| Compound | Symmetry | Method | V/N [A^3/atom] |
|---|---|---|---|
| rhombohedral BaRh$_{2}$Ga | R-3m | r2SCAN+D3(BJ) | 23 |
| W4VN5 | P-6m2 | MACE-MPA-0 (machine-learned potential) | 10 |